DFT results

## amorphous Al2O3 with 7.2 OH per nm², reaction O-H* + Mo(PhEt)2 → O-Mo(PhEt)(PhEt·H)* (Mo(PhEt)2 = bis(ethylbenzene)molybdenum), 2.22 nm² cell, gas at 10 Pa
transition-state theory on rev-vdW-DF2//r2SCAN+rVV10 results
remark: this method missed its lab check on sticking probabilities; a lower path may exist; one patch of a glass that a learned potential made; other bonds change too; the slab has a lower form
Arrhenius activation energy of the reaction from the adsorbed state (250 °C): 1.32 eV
log10 of the rate constant of the reaction from the adsorbed state in s⁻¹ (250 °C): -0.7
log10 of the reverse rate constant in s⁻¹ (250 °C): 3.3
log10 of the forward rate per site in s⁻¹, ignoring the reverse reaction (250 °C): -6.6